When Ni$_8$Sn in I4/mmm is calculated with PET-OMat-S (machine-learned potential), the C$_{44}$ is 95.75 GPa, the ν$_{VRH}$ is 0.332, the aggregate compressional wave velocity V$_P$ is 5.431 km s⁻¹, the polycrystalline transverse sound velocity is 2.721 km s⁻¹ and the Debye temperature from elastic constants is 400.2 K.